DFT results

a single Ag adatom at a close-packed step on Ag(100) was studied in transition-state theory on PBEsol with r²SCAN+rVV10's prefactor (remark: the same calculation in r2SCAN+rVV10 missed its lab check on barriers; the prefactor is assumed, and may be tenfold off), where its Γex per path for step descent at 25 °C equals 360 s⁻¹, its Γex per path for step descent at 100 °C equals 34000 s⁻¹, its Γex per path for step descent at 250 °C equals 6.1e+06 s⁻¹ and its Γex per path for step descent at 400 °C equals 1.1e+08 s⁻¹. AlH(CH₃)₂Cl* → AlH(CH₃)₂* + Cl* on the Al-terminated Al₃Ti(110) surface was studied in r²SCAN+rVV10//rev-vdW-DF2 (remark: the same calculation in rev-vdW-DF2 missed its lab check), where its activation energy from the adsorbed reactant equals 0.22 eV. Within r²SCAN-D4//rev-vdW-DF2, solid Ga(C9H22N3Si)(Me)2 (C9H22N3Si has SMILES [CH2-][Si](C)(C)C1N(C)CN(C)CN1C) (molecular solid crystallizing in P21/c, primitive cell containing 4 formula units) (remark: the same calculation in rev-vdW-DF2 missed its lab check on differences between like compounds) is found to have an energy of sublimation in the static-lattice approximation of 104.7 kJ mol⁻¹, an enthalpy of sublimation at 298 K, estimated as the static sublimation energy minus 2RT of 99.8 kJ mol⁻¹ and a van der Waals (D4) contribution to the static-lattice sublimation energy of 65.2 kJ mol⁻¹. Within HSE06 (partly with r²SCAN force constants) + T-matrix and Boltzmann transport, P on the Si site (P_Si) in 3C-SiC [F-43m, no. 216] (N_defect = 1e20 cm^-3, charge state +1, free-carrier scattering omitted) (remark: the same calculation in r2SCAN missed its lab check on dopants that give free carriers) is found to have a phonon thermal conductivity at room temperature with the defect's mass mismatch but unchanged force constants of 534 W/m·K. PH₃/freestanding 1L-MoS₂ with V_S in the top S plane at a concentration of 1 per 16 sites of that plane (molecular adsorption, coverage 0.72 nm⁻²) was studied in r²SCAN+rVV10, where its Q_Bader(adsorbate), net equals 0.00 e and its adsorbate-induced shift of the vacuum level equals -0.12 eV. an isolated neutral He–Ba atom pair (lowest state found, positive when the dipole vector (− to +) points toward Ba) was studied in scalar-relativistic r²SCAN, where its μ at 3.75 Å separation equals -0.91 D and its μ at 4 Å separation equals -0.66 D. the gas-phase electron-impact dissociative ionization GaH₂(NH₂) + e⁻ → NH₂⁺ + GaH₂ + 2e⁻ was studied in ωB97M-V//ωB97X-D3(BJ) (remark: not checked against measurements), where its thermochemical threshold at 0 K equals 15.07 eV. the bcc Mo(110) / 4 atomic planes of CsCl-type RuAl(110) / bcc Mo(110) junction (listed from the bottom up, matched at 4:2:4 surface cells, strained by up to 2.8%, close-packed rows parallel) was studied in RPBE (remark: the same calculation in r2SCAN missed its lab check; an idealized interface), where its work of adhesion between the RuAl and the upper Mo equals 4.82 J/m^2.